First-principles data

- Cl-substituted GaN(0001) (5.7 NH<sub>2</sub> replaced per nm², top Ga initially 75% NH<sub>2</sub>-capped and 25% NH<sub>3</sub>-capped), 1.05 nm² surface cell: RPBE//r²SCAN+rVV10 (remark: the polar slab has an unscreened field) change in the vacuum level from the unmodified surface, with potentials aligned deep in the slab 1.28 eV